Simulation summary

According to rev-vdW-DF2, ordered Al0.625In0.125Ga0.25Te0.5Se0.5 (Pm) has a hole mass (harmonic mean over directions) of 0.215 m_e and an energy of mixing from In3GaTe2Se2 and Al3GaTe2Se2 in the R3m structure of -0.674 meV/atom.